N,H-codoped polar orthorhombic ZrO₂ (Pca2_1) with N on 1.56% and H on 1.56% of the anion sites, stress-free, Zr32O62NH cell by DFT (PBEsol) (remark: not checked against measurements) -> bulk modulus (Voigt–Reuss–Hill average) 210 GPa, polycrystalline shear modulus in the Hill approximation 102 GPa
polar orthorhombic (Pca21) HfO2 with Ca on 3.12% of the cation sites, compensating vacancies on 1.56% of the O sites and uncompensated vacancies on 3.12% of the O sites, stress-free, one quasi-random Hf31CaO61 cell by DFT (PBEsol) (remark: not checked against measurements) -> bulk modulus (Voigt–Reuss–Hill average) 207 GPa, polycrystalline shear modulus in the Hill approximation 102 GPa
polar Pca2₁ phase of HfO₂ with 3.12 cat.% Y and F on 1.56% of anion sites, stress-free, one quasi-random Hf31YO63F cell by DFT (PBEsol) (remark: not checked against measurements) -> bulk modulus (Voigt–Reuss–Hill average) 218 GPa, polycrystalline shear modulus in the Hill approximation 111 GPa
polar orthorhombic (Pca21) Hf0.5Zr0.5O2 with Mg on 6.25% of the cation sites and W on 6.25% of the cation sites, stress-free, one quasi-random Hf14Zr14Mg2W2O64 cell by r2SCAN+rVV10 (remark: not checked against measurements) -> bulk modulus (Voigt–Reuss–Hill average) 199 GPa, polycrystalline shear modulus in the Hill approximation 106 GPa
Hf₀.₅Zr₀.₅O₂:(Mg,Ta) in the polar Pca2₁ phase, on 6.25% and 12.5% of cation sites respectively, stress-free, one quasi-random Hf13Zr13Ta4Mg2O64 cell by HSE06 hybrid DFT (remark: not checked against measurements) -> bulk modulus (Voigt–Reuss–Hill average) 190 GPa, polycrystalline shear modulus in the Hill approximation 105 GPa
m-phase HfO₂ (P21/c) containing lanthanum at 6.25% and vanadium at 6.25% of all cations, stress-free, one quasi-random Hf28La2V2O64 cell by r2SCAN+rVV10 (remark: not checked against measurements) -> bulk modulus (Voigt–Reuss–Hill average) 193 GPa, polycrystalline shear modulus in the Hill approximation 78 GPa